{"formula": "FeGa2Al6", "case": "(10-10) film, about 12 Å thick (on the ordered crystal's own axes), with Tl for the outermost Al", "xc": "r2SCAN", "magnetic moment per atom [μ_B/atom]": 0.10}
{"formula": "tetragonal Al3Ti2", "sg": "I4/mmm", "case": "(100) facet, 5.6 Å thick", "xc": "PBEsol", "E_vac − E_F [eV]": 3.70}
{"formula": "cubic AuHfNi4", "sg": "F-43m", "case": "Pd replacing Ni (PdNi), 1 in every 16 substituted", "xc": "r2SCAN", "energy of substitution [eV]": 0.10}
{"formula": "trigonal HfSe7Te3Zr4", "sg": "P3m1", "case": "neutral Zr vacancy (VZr) (site 4 of 4), 45-atom host supercell, chemical potentials taken from the elemental phases", "xc": "optB88-vdW", "remark": "doubtful: it includes the strain energy of another functional's geometry", "ΔE_f [eV]": 7.03}
{"formula": "monoclinic CuNiO2", "sg": "C2/m", "case": "(100) facet, 7.2 Å thick", "xc": "HSE06", "remark": "doubtful", "magnetic moment per atom [μ_B/atom]": 0.25}
{"formula": "BaAu2P4", "sg": "Fddd", "case": "Sn substituting for P, 1 in 16", "xc": "HSE06", "remark": "doubtful: it includes the strain energy of another functional's geometry", "energy of substitution [eV]": 1.30}
{"formula": "orthorhombic AgCu5", "sg": "Amm2", "case": "(110) facet, 6.7 Å thick", "xc": "PBEsol", "DOS near E_F (about ±0.2 eV) [states/eV per atom]": 0.323}
{"formula": "rhombohedral Al4Pt3Rh", "sg": "R3", "case": "Pb replacing Al (PbAl) (next to 6 Al, 5 Pt and 2 Rh), 1 in every 16 substituted", "xc": "r2SCAN", "lattice parameter along the a axis [Å]": 6.928, "lattice parameter c [Å]": 8.463, "mean distance between the dopant and its 13 nearest neighbours [Å]": 2.899, "relative change in volume per atom [%]": 2.422}
{"formula": "hexagonal C2InNb4P", "sg": "P-6m2", "case": "(11-20) facet, 6.4 Å thick", "xc": "HSEsol", "remark": "doubtful: it includes the strain energy of another functional's geometry", "γ_surf [J/m^2]": 2.73}
{"formula": "orthorhombic Au2BiSn", "sg": "Pmmn", "case": "(001) facet, 7.8 Å thick", "xc": "WC", "γ_surf [J/m^2]": 0.64}
{"formula": "half-Heusler GeNiTi", "case": "(110) facet, 9.9 Å thick", "xc": "HSE06", "EA [eV]": 4.00}
{"formula": "monoclinic CaGe2MnO7", "sg": "C2", "case": "neutral Ar interstitial (Ar_i), 33-atom host supercell, chemical potentials taken from the elemental phases", "xc": "PBEsol", "remark": "doubtful: the cell, or its vacuum, may be too small for this result", "ΔE_f [eV]": 3.72}
{"formula": "tetragonal CuIr2Ta", "sg": "I4/mmm", "xc": "HSE06", "DOS near E_F (about ±0.4 eV) [states/eV per atom]": 0.365}
{"formula": "6H-I2Pb", "lab value": "I2Pb (P-3m1): formation enthalpy = -41.8 kcal/mol (298 K)", "xc": "MACE-MPA-0+D3(BJ) (machine-learned potential)", "E_form [eV/atom]": -0.96}
{"formula": "Ga4NP3", "sg": "R3m", "xc": "r2SCAN", "calculated energy gap between occupied and unoccupied states [eV]": 0.000}
{"formula": "orthorhombic perovskite AlO3Sc", "case": "Ge replacing Al (GeAl), 25% Ge doping", "xc": "BEEF-vdW", "remark": "doubtful", "total spin magnetic moment of the cell [Bohr magnetons]": 0.405, "maximum site-projected spin moment [Bohr magnetons]": 0.136}